Computed values

dehydrated amorphous SiO2 with strained, exposed Si sites and 1.4 free OH/nm², surface Si atom (bonded to 4 O, and to S of the adsorbate; 1.5 Å below the adsorbate-free surface's top heavy atom) beside intact adsorbed EtSH, coverage 0.69 per nm² by r2SCAN on r2SCAN+rVV10 geometries (remark: one small patch, and a learned potential made the glass; the surface is metastable, as it has a lower form; at best metastable, as a reacted form is lower) → ground-state q_Bader(Si) 3.16 e, Bader charge of Si with the core hole (hole charge included) 3.06 e
XeF2/a-InGaZnO4, clean amorphous surface, coverage 0.86 per nm², reacted: split into Xe (on Zn) and 2 × F (on Ga), 2 Xe-F bonds opened by RPBE-D3//r2SCAN+rVV10 (remark: not checked against measurements; one small patch, and a learned potential made the glass; other products may be lower) → reactive adsorption energy from the gas (negative if exothermic) -2.39 eV
m-HfO2, S incorporated on the O sublattice (SO), threefold O site, neutral, S relaxed off the site, 1e20 defects/cm³, axes a < b < c by r2SCAN + T-matrix and Boltzmann transport (remark: this method missed its lab check; the host's anharmonic force constants fit less well than usual) → lattice thermal conductivity along the a axis at 300 K 11.2 W/(m K), κ_L along b at 300 K 12.4 W/(m K), lattice contribution to the thermal conductivity normal to both the a and b axes at 300 K 9.53 W/(m K)
monoclinic Ga2O3, vacancy-F pair (VGa–FO), in its lowest form at each charge by r2SCAN (remark: not checked against measurements) → relaxation volume in charge state -2 with the Fermi level at the valence band maximum -0.8 Å3, relaxation volume in charge state -2 with the Fermi level at the conduction band minimum -15.2 Å3, linear strain dependence of the formation energy under in-plane biaxial tension on (001), defect charge -2, Fermi level pinned at the valence band edge 153 meV/%, strain sensitivity of the charged-state formation energy at the VBM, q = -2, uniaxial tensile stress along [100], signed per unit tensile strain -63 meV/%
amorphous In-Ga-Zn oxide (In:Ga:Zn = 5:1:3), In atom (with a share of the trapped electrons; neighbours O at 2.15, 2.26, 2.29, 2.38 and 2.65 Å; nearest metal In at 3.04 Å; 4.92 Å from the defect) at an O vacancy holding one H (charge -1; as H on metal; the missing O was bonded to 3 In and 1 Zn; nearest metals In at 1.7 Å, Zn at 2.1 Å, In at 2.5 Å, In at 2.6 Å and In at 3.4 Å) by r2SCAN (remark: a learned potential made the glass; it may ionize in a larger cell; metals trap two of the electrons, and in HSE06 such forms are almost never as stable as charge +1) → additional s electron count in the atom's sphere compared with its defect-free value 0.15
pair of neutral Cd and Ba atoms in vacuum, lowest electronic state found, relative to the separate atoms by scalar-relativistic MP2 (remark: not checked against measurements) → interaction potential at an internuclear distance of 1.8 Å 14.95 eV, interaction potential at an internuclear distance of 2 Å 8.270 eV, interaction potential at an internuclear distance of 2.2 Å 4.876 eV, interaction potential at an internuclear distance of 2.4 Å 2.924 eV, interaction potential at an internuclear distance of 2.6 Å 1.780 eV, interaction potential at an internuclear distance of 2.8 Å 1.125 eV
gas-phase reaction Se(tBu)2 → SeH(tBu) + Me2C=CH2 by transition-state theory on CCSD(T)//PBE0-D3(BJ) (remark: not checked against measurements) → log10 of the high-pressure-limit rate constant in s⁻¹ at 200 °C -9.7, log10 of the high-pressure-limit rate constant in s⁻¹ at 300 °C -5.4, log10 of the high-pressure-limit rate constant in s⁻¹ at 400 °C -2.5
Al2O3 on (001) silicon, Al atom (bonded to 5 O at 1.76 to 1.97 Å; 1.9 Å from the defect's centre; 2.1 Å into the amorphous Al2O3 from the interface) at an O vacancy (charge 0; 0.2 Å into the amorphous Al2O3 from the interface) in a stack by HSE06 (remark: one small model of the interface; includes a wider rearrangement of the stack) → ground-state intrinsic atomic orbital charge q_IAO of Al 1.30 e
bare Ru(0001), reaction [C4H9S]* + Ti(NMe2)4 → NMe2* + [C4H9S]Ti(NMe2)3 (Ti(NMe2)4 = tetrakis(dimethylamido)titanium) at a full inhibitor layer of butanethiol (bound by BuSH → C4H9S* + ½ H2; 5.7 per nm²), 1.57 nm² cell by r2SCAN+rVV10 (remark: not checked against measurements; a structure isn't fully relaxed; a surface atom is drawn up, over an unknown barrier; an inhibitor lifts off the surface, over an unknown barrier; from a constrained structure, not a true saddle) → energy of the transition state with respect to the separated reactants 6.36 eV, transition-state energy relative to the adsorbed state 6.98 eV
gaseous AsI2⁻, singlet, anion of: arsenic diiodide by B2GP-PLYP-D3(BJ)//ωB97X-D3(BJ) (remark: a ground state's spin is unsure) → singlet–triplet splitting ΔE_ST (triplet minus singlet, no ZPE) 0.05 eV
zinc-blende InP (F-43m), Au on In's site, net spin 1 μB at charge -1 and 0 μB at charge -2 by HSE06 (remark: such values missed their lab check) → reorganization energy in charge state -1, from the optimized geometry of charge state -2 0.14 eV, Huang–Rhys factor in charge state -1, starting from the geometry of charge state -2 10, effective mode energy in charge state -1, one-dimensional -1/-2 configuration coordinate 12 meV, reorganization energy in charge state -2, from the optimized geometry of charge state -1 0.14 eV, Huang–Rhys factor in charge state -2, starting from the geometry of charge state -1 10, effective mode energy in charge state -2, one-dimensional -1/-2 configuration coordinate 12 meV
bare (100) face of TiN, reaction Mo(PhEt)2 → Mo(PhEt)* + PhEt* (Mo(PhEt)2 = bis(ethylbenzene)molybdenum), 1.16 nm² cell by optB88-vdW//r2SCAN+rVV10 (remark: r2SCAN+rVV10 missed its lab check on barriers; from a constrained structure, not a true saddle) → transition-state energy relative to the adsorbed state 1.15 eV
(2×1)-reconstructed Si0.5Ge0.5(100) surface with each dimer atom terminated by one chlorine atom, etch step (*Ge)(*Si)GeCl2 + HCl(g) → (*Si)GeCl3 + *GeH (HCl breaking the Ge-Ge back bond; once the site has reacted with 1 Cl2), at the Ge that starts bonded to Cl at 2.18, Cl at 2.27, Si at 2.44 and Ge at 2.52 Å, whose 2.52 Å bond breaks, 1.22 nm² cell by r2SCAN+rVV10 (remark: not checked against measurements; includes the strain of a crowded layer; one random arrangement of the alloy) → E_ads of the reactant (negative if bound) -0.17 eV, E_rxn (product minus isolated reactants) -0.38 eV
Si(OH)3-OCH3(aq), before any attack on the bond shown by the dash by ωB97M-V/SMD//B3LYP-D4 → Wiberg bond order (WBO) of the silicon–oxygen bond to the leaving group 0.73, IAO charge on the central Si atom 1.97 e, leaving-oxygen IAO charge -0.78 e, highest occupied MO energy -10.908 eV, LUMO eigenvalue (state may have diffuse character) 0.678 eV
rhombohedral AlF3 by rev-vdW-DF2 (remark: not checked against measurements) → Gibbs free energy of formation at 200 °C from solid Al and F2 gas at 1 bar (harmonic approximation) -3.332 eV atom⁻¹, Gibbs free energy of formation at 300 °C from solid Al and F2 gas at 1 bar (harmonic approximation) -3.265 eV atom⁻¹, Gibbs free energy of formation at 400 °C from solid Al and F2 gas at 1 bar (harmonic approximation) -3.199 eV atom⁻¹
F-covered Si(100)-p(2×1) with all dimers doubly occupied (one F per dimer Si), O atom (in OH; bonded to H, and to Si of the surface; accepting an H bond from O) of reacted H2O2 (split into 2 × OH (on Si)), coverage 0.85 per nm² by HSE06 ΔSCF on r2SCAN+rVV10 geometries (remark: other products may be lower) → O 1s XPS peak position on a binding-energy scale zeroed at the adsorbate-free surface's vacuum level and calibrated with one measured line 539.27 eV
the Σ3 (55-1)/(117)[1-10] asymmetric tilt grain boundary in CsCl-type IrAl by PBEsol (remark: not checked against measurements; a lower structure may exist) → grain boundary energy per unit area 1.252 J/m^2
wurtzite ZnO with Be on 50% of the cation sites, stress-free, one quasi-random Zn24Be24O48 cell by HSE06 (remark: not checked against measurements) → lattice parameter a 2.975 Å, c-axis lattice constant 4.789 Å
decomposition of adsorbed SiH3CH3 to adsorbed CH3 and adsorbed SiH3 on Ni/Si-terminated NiSi(111) by rev-vdW-DF2 → TS C···Si distance (bond cleavage) 2.21 Å, magnitude of the imaginary vibrational wavenumber at the saddle point, slab kept rigid 376 cm⁻¹, total net Bader charge of the adsorbed species in the TS geometry -0.18 e, ZPVE correction to the forward barrier height -0.03 eV
amorphous Al2O3 surface with F at an areal density of 7.2 atoms/nm², surface Al atom (bonded to F and 4 O; 2.0 Å below the surface's top heavy atom) by r2SCAN ΔSCF on r2SCAN+rVV10 geometries (remark: its lab check passed, but had no case like this; one small patch, and a learned potential made the glass; the surface is metastable, as it has a lower form) → Al 2p3/2 binding energy shift relative to the substrate peak 0.92 eV, initial-state Al 2p3/2 chemical shift referenced to the substrate signal 0.64 eV, final-state relaxation term in BE(Al 2p3/2) − BE(substrate Al 2p3/2) 0.28 eV
monoclinic ZrO2 (P21/c), interstitial Zr, charge -1, spin 1/2, about C1 symmetry, nucleus: Zr with 7 O at 2.04 to 2.34 Å, 4.19 Å from the atom with the most spin by PBEsol on HSE06 geometries (remark: hardly checked against measurements for such a metal; the orbital term is left out, and may be large; the isotropic part lacks core polarization) → axial hyperfine parameter b of ⁹¹Zr (defined by A∥ = a + 2b) 0.62 MHz
gaseous Mo(C2H4)(CO)5, name: pentacarbonyl(ethylene)molybdenum by PBE0-D3(BJ)//ωB97X-D3(BJ) (remark: not checked against measurements) → vertical IE 8.08 eV, adiabatic ionization energy 7.87 eV, adiabatic electron affinity (anion is a weakly bound complex of fragments) 0.89 eV, vertical electron detachment energy of the weakly bound anionic fragment complex 2.17 eV
ligand dissociation step Al(CH3CH(CH3)O)(CH3)_ads → Al(CH3CH(CH3)O)_ads + CH3_ads on the Al-terminated Al3Ti(110) slab by r2SCAN+rVV10//rev-vdW-DF2 (remark: this method puts whole depositions too far uphill) → surface reaction energy ΔE, each adsorbate in its own cell 1.10 eV
RuAl (CsCl structure) Σ3 (112)[1-10] STGB containing Sn substituted for Ru, 1.15 solute atoms per nm² by RPBE (remark: not checked against measurements) → minimum E_seg with respect to an equivalent bulk RuAl site (negative if bound) -0.62 eV
Ti at the Σ13 (510)[001] symmetric tilt grain boundary in fcc Cu, one solute atom per 0.98 nm² by r2SCAN (remark: not checked against measurements) → segregation energy to the free surface, referenced to a substitutional solute in bulk Cu, without solute migration to another surface site after cleavage (negative favours segregation) 0.18 eV
gas-phase reaction SiI(NMe2)3 → Si(NMe2)3 + I by a collision-limit estimate on CCSD(T)//PBE0-D3(BJ) (remark: not checked against measurements) → log10(k∞,max/s⁻¹) at 200 °C -20.8, log10(k∞,max/s⁻¹) at 300 °C -14.1, log10(k∞,max/s⁻¹) at 400 °C -9.5
the reaction MoOCl4* → MoCl4* + O* on Mo(110) precovered with 10.7 NH per nm², 1.12 nm² cell by rev-vdW-DF2 (remark: the layer rearranges into a higher form than its reference, and a lower one may exist) → TS Mo···O distance (bond cleavage) 3.00 Å, magnitude of the imaginary vibrational wavenumber at the saddle point, slab kept rigid 37 cm⁻¹, total net Bader charge of the adsorbed species in the TS geometry -2.00 e, ZPVE correction to the forward barrier height -0.03 eV
gas-phase reaction TeHMe → TeH + Me by a collision-limit estimate on ωB97M(2)//PBE0-D3(BJ) (remark: not checked against measurements; spin-orbit coupling is treated only roughly) → log10(k∞,max/s⁻¹) at 200 °C -8.1, log10(k∞,max/s⁻¹) at 300 °C -3.7, log10(k∞,max/s⁻¹) at 400 °C -0.7
neutral Ag atom interacting with a second neutral Ag atom in vacuum, lowest electronic state found, classical scattering by the repulsive part of the potential, by centre-of-mass energy by scalar-relativistic Hartree-Fock (remark: not checked against measurements) → momentum-transfer cross section at 100 eV 5.36 Å², momentum-transfer cross section at 300 eV 3.39 Å², momentum-transfer cross section at 1000 eV 1.89 Å², momentum-transfer cross section at 3000 eV 1.04 Å²
SiH(NMe2)3 adsorbed on bare Rh(111), coverage 1.01 per nm², intact by r2SCAN+rVV10 (remark: partly dissociated, with a bond stretched by over 18%; at best metastable, as a reacted form is lower in r2SCAN+rVV10) → Q_Bader(adsorbate), net 0.31 e, work function change upon adsorption -1.42 eV
P21/c ZrO2 with 6.25% of the cations replaced by Y, charge-balanced by O vacancies at 1.56% site concentration, clamped to the polar phase's (111) plane at +2% biaxial strain, in its own lowest orientation, one quasi-random Zr30Y2O63 cell by r2SCAN+rVV10 → effective coordination of Y atoms 6.8, mean interatomic distance from Y to its bonded neighbors 2.267 Å, effective coordination of Zr atoms 6.6, mean interatomic distance from Zr to its bonded neighbors 2.136 Å, effective coordination of O atoms 3.3, mean interatomic distance from O to its bonded neighbors 2.139 Å
amorphous In-Zn oxide (In:Zn = 5:1), O atom (bonded to 3 In at 2.09 to 2.13 Å), defect-free, quenched sample 1 by r2SCAN (remark: such values missed their lab check; a learned potential made the glass) → electric quadrupole coupling constant C_Q of the O-17 nucleus 5.19 MHz, η_Q 0.55